DFT results

HSE06 run on ordered SnSe0.75Te0.25, 2D sheet, in-plane εxx = εyy = +1.5% finished: theoretical bandgap energy = 1.59 eV
HSE06 run on Rb2KCu3As2 (space group R-3m, #166) finished: average volume per atom = 27.3 Å³ per atom